Computed values

[ωB97X-D3(BJ)] gaseous ScCp2Br⁻, doublet, anion of: bromobis(cyclopentadienyl)scandium: Hirshfeld charge q(Sc) = 0.22 e, net Hirshfeld charge per cyclopentadienyl (Cp) ligand = -0.40 e, Hirshfeld charge q(Br) = -0.42 e, Hirshfeld spin population on the Sc atom = 0.74, Hirshfeld spin population on each cyclopentadienyl ligand = 0.12, Hirshfeld spin population on the Br atom = 0.01